- Co3Si (#194), (10-10) biaxial strain, ε = +3%: GFN1-xTB (tight binding) volume 11 Å³/atom
- Na2H2ClF3 (#6): r2SCAN+D3(BJ)-ATM volume 14 Å³/atom
- Pd5Sn (#12), (010) biaxial strain, ε = +1.5%: r²SCAN volume 16 Å³/atom
- InPbTe (#166): r2SCAN+rVV10 volume 38 Å³/atom
- NaTl2NbSe4 (#121): AM05 volume 29 Å³/atom
- full-Heusler MnCo2Ge, +0.8% uniaxial deformation along [111]: OFR2 volume 11 Å³/atom
- KLi2As (#166): r2SCAN0 volume 23 Å³/atom
- CaLiAs (I4/mmm): HSE06 volume 22 Å³/atom
- aluminum monoselenide (AlSe) (#58): PET-OMat-S (machine-learned potential) volume 27 Å³/atom
- VNbMoP3 (#146), (0001) biaxial strain, ε = +0.8%: GGA-PBEsol volume 14 Å³/atom
- GaAl3N2P2 (#6), +4.5% uniaxial deformation along [001]: MACE-MPA-0 (machine-learned potential) volume 15 Å³/atom
- NiPd5In2Sn4 (#71): r²SCAN volume 20 Å³/atom